Computed values

Y7Ga16Sb (P6/mmm), (11-22) surface; r2SCAN meta-GGA; surface energy 1.01 J/m²